Calculated properties

Si(100)-(2×1):H with H–Si–Si–H dimers, surface Si atom (bonded to H and 3 Si; 1.4 Å below the adsorbate-free surface's top heavy atom) beside intact adsorbed MoOCl4, adsorption density 0.85 nm⁻² by r2SCAN on r2SCAN+rVV10 geometries (remark: partly dissociated, with a bond stretched by over 18%; at best metastable, as a reacted form is lower; a bond of the surface opens) => ground-state Bader charge of Si 0.50 e, Bader charge on core-ionised Si, counting the hole's positive charge -0.81 e